{"formula": "orthorhombic calcium cadmium fluoride Ca3CdF8", "sg": "#65", "xc": "DFT (PBE)", "D_calc [g/cm3]": 3.828, "⟨dNN⟩ [Å]": 2.382, "a-axis lattice constant [Å]": 7.792, "unit cell dimension b [Å]": 11.01, "length of lattice vector c [Å]": 3.889, "average of the 8 shortest interatomic distances from the Cd site [Å]": 2.381}
{"formula": "monoclinic Cd6S2Se3Te", "sg": "#5", "xc": "DFT (PBEsol)", "D_calc [g/cm3]": 5.468, "⟨dNN⟩ [Å]": 2.580, "a-axis lattice constant [Å]": 13.57, "unit cell dimension b [Å]": 6.065, "length of lattice vector c [Å]": 8.584, "interaxial angle β in the conventional cell [degrees]": 108.4}
{"formula": "hexagonal tin sulfide SnS", "sg": "#194", "measured": "SnS (herzenbergite, Pnma): density 5.22 g/cm³", "xc": "DFT (PBEsol)", "D_calc [g/cm3]": 5.291, "⟨dNN⟩ [Å]": 2.885, "a-axis lattice constant [Å]": 3.867, "length of lattice vector c [Å]": 7.308, "minimum nearest-neighbour distance for Sn [Å]": 2.885}
{"formula": "Zr2WTaSi4", "sg": "Pm", "xc": "DFT (LDA)", "D_calc [g/cm3]": 8.773, "⟨dNN⟩ [Å]": 2.539, "a-axis lattice constant [Å]": 5.049, "unit cell dimension b [Å]": 3.857, "length of lattice vector c [Å]": 6.416, "interaxial angle β in the conventional cell [degrees]": 92.21}
{"formula": "hexagonal As2Hf3S3", "sg": "#189", "xc": "DFT (PBEsol)", "D_calc [g/cm3]": 8.220, "⟨dNN⟩ [Å]": 2.556, "a-axis lattice constant [Å]": 7.095, "length of lattice vector c [Å]": 3.622, "average of the 6 shortest interatomic distances from the As site [Å]": 2.831}
{"formula": "rhombohedral Mg6Se5Te", "sg": "#146", "xc": "DFT (LDA)", "D_calc [g/cm3]": 3.493, "⟨dNN⟩ [Å]": 2.563, "a-axis lattice constant [Å]": 7.333, "length of lattice vector c [Å]": 20.47, "average of the 4 shortest interatomic distances from the Mg site [Å]": 2.584}
{"formula": "orthorhombic tantalum oxide Ta2O5", "sg": "#65", "measured": "Ta2O5 (phase not stated): density 8.2 g/cm³ (printed as specific gravity)", "xc": "DFT (PBE)", "D_calc [g/cm3]": 7.410, "⟨dNN⟩ [Å]": 1.949, "a-axis lattice constant [Å]": 3.871, "unit cell dimension b [Å]": 13.15, "length of lattice vector c [Å]": 3.891, "minimum nearest-neighbour distance for Ta [Å]": 1.915}
{"formula": "CoW", "sg": "Pmma", "xc": "DFT (PBEsol)", "D_calc [g/cm3]": 15.87, "⟨dNN⟩ [Å]": 2.569, "a-axis lattice constant [Å]": 4.246, "unit cell dimension b [Å]": 2.639, "length of lattice vector c [Å]": 4.534, "average of the 8 shortest interatomic distances from the W site [Å]": 2.591}
{"formula": "cubic barium silver antimonide Ba2AgSb", "sg": "#225", "case": "(110) in-plane biaxial strain of -0.5%", "xc": "DFT (PBE)", "D_calc [g/cm3]": 5.793, "⟨dNN⟩ [Å]": 3.597, "min. Sb–1NN distance [Å]": 3.599, "largest Sb–ligand distance in the first coordination shell [Å]": 3.616, "strain perpendicular to the (110) plane [%]": 0.336}
{"formula": "Zn3SeTe2", "sg": "Immm", "xc": "DFT (PBEsol)", "D_calc [g/cm3]": 6.902, "⟨dNN⟩ [Å]": 2.700, "a-axis lattice constant [Å]": 3.872, "unit cell dimension b [Å]": 5.550, "length of lattice vector c [Å]": 11.87, "average of the 6 shortest interatomic distances from the Zn site [Å]": 2.774}
{"formula": "tetragonal magnesium titanium oxide MgTiO3", "sg": "#99", "measured": "MgTiO3 (R-3): density 3.91 g/cm³ (298 K)", "xc": "DFT (LDA)", "D_calc [g/cm3]": 3.404, "⟨dNN⟩ [Å]": 1.866, "a-axis lattice constant [Å]": 3.667, "length of lattice vector c [Å]": 4.359, "average of the 5 shortest interatomic distances from the Ti site [Å]": 1.882}
{"formula": "ferrite (Fe)", "measured": "density 7.86 g/cm³ (α (bcc)), a = 2.866 Å (α)", "xc": "DFT (r2SCAN)", "D_calc [g/cm3]": 7.909, "⟨dNN⟩ [Å]": 2.479, "a-axis lattice constant [Å]": 2.862, "average of the 8 shortest interatomic distances from the Fe site [Å]": 2.479}
{"formula": "trigonal Se4Te2Zr3", "sg": "#164", "xc": "rev-vdW-DF2", "D_calc [g/cm3]": 5.841, "⟨dNN⟩ [Å]": 2.760, "a-axis lattice constant [Å]": 3.809, "length of lattice vector c [Å]": 19.11, "average of the 6 shortest interatomic distances from the Zr site [Å]": 2.761}
{"formula": "Pb3ZrNb2O9", "sg": "Pmm2", "xc": "DFT (PBE)", "D_calc [g/cm3]": 8.193, "⟨dNN⟩ [Å]": 2.158, "a-axis lattice constant [Å]": 4.116, "unit cell dimension b [Å]": 12.43, "length of lattice vector c [Å]": 4.132, "average of the 5 shortest interatomic distances from the Nb site [Å]": 2.050}
{"formula": "tetragonal intermetallic MoCu", "sg": "#123", "xc": "DFT (PBEsol)", "D_calc [g/cm3]": 9.927, "⟨dNN⟩ [Å]": 2.562, "a-axis lattice constant [Å]": 2.562, "length of lattice vector c [Å]": 4.063, "average of the 14 shortest interatomic distances from the Cu site [Å]": 2.805}
{"formula": "orthorhombic BInN2", "sg": "#25", "xc": "r2SCAN+D3(BJ)", "D_calc [g/cm3]": 4.741, "⟨dNN⟩ [Å]": 1.616, "a-axis lattice constant [Å]": 2.861, "unit cell dimension b [Å]": 6.840, "length of lattice vector c [Å]": 11.00, "average of the 3 shortest interatomic distances from the In site [Å]": 2.003}
{"formula": "cubic intermetallic CoCu", "sg": "#227", "xc": "DFT (PBEsol)", "D_calc [g/cm3]": 9.361, "⟨dNN⟩ [Å]": 2.486, "a-axis lattice constant [Å]": 7.031}
{"formula": "orthorhombic calcium zinc germanide Ca2ZnGe", "sg": "#69", "xc": "DFT (PBE)", "D_calc [g/cm3]": 3.812, "⟨dNN⟩ [Å]": 2.965, "a-axis lattice constant [Å]": 8.006, "unit cell dimension b [Å]": 9.742, "length of lattice vector c [Å]": 9.748, "average of the 10 shortest interatomic distances from the Zn site [Å]": 3.125}
{"formula": "rock-salt ClCs", "case": "-2% uniaxial strain parallel to [110]", "measured": "unstrained ClCs (halite type, Fm-3m): density 3.23 g/cm³ (high-temperature phase)", "xc": "DFT (PBEsol)", "D_calc [g/cm3]": 3.440, "⟨dNN⟩ [Å]": 3.434, "min. Cs–1NN distance [Å]": 3.434, "largest Cs–ligand distance in the first coordination shell [Å]": 3.448, "mean transverse strain ε_trans [%]": 0.722}
{"formula": "trigonal C2SiV", "sg": "#156", "case": "ferromagnetic (10-10) sheets with alternating magnetization", "xc": "DFT (PBE)", "D_calc [g/cm3]": 3.849, "⟨dNN⟩ [Å]": 1.914}
{"formula": "rhombohedral silver copper tantalum oxide AgCuTa2O6", "sg": "#155", "xc": "DFT (PBEsol)", "D_calc [g/cm3]": 9.143, "⟨dNN⟩ [Å]": 2.024, "a-axis lattice constant [Å]": 5.308, "length of lattice vector c [Å]": 14.05, "average of the 3 shortest interatomic distances from the Ag site [Å]": 2.255}
{"formula": "tetragonal lanthanum scandium aluminum oxide LaScAl2O6", "sg": "#121", "xc": "DFT (r2SCAN)", "D_calc [g/cm3]": 5.449, "⟨dNN⟩ [Å]": 1.975, "a-axis lattice constant [Å]": 5.224, "length of lattice vector c [Å]": 7.454, "average of the 4 shortest interatomic distances from the Sc site [Å]": 2.188}
{"formula": "FeYAsS", "sg": "P4/nmm", "case": "spins alternating (110) planes", "xc": "DFT (PBE)", "D_calc [g/cm3]": 5.308, "⟨dNN⟩ [Å]": 2.546}
{"formula": "pyrite-type AlHO2", "case": "+2.4% uniaxial strain parallel to [001]", "measured": "unstrained AlHO2 (diaspore, Pnma): density 3.44 g/cm³ (printed as specific gravity)", "xc": "DFT (r2SCAN)", "D_calc [g/cm3]": 3.650, "⟨dNN⟩ [Å]": 1.371, "min. O–1NN distance [Å]": 1.182, "largest O–ligand distance in the first coordination shell [Å]": 1.182, "mean transverse strain ε_trans [%]": -0.441}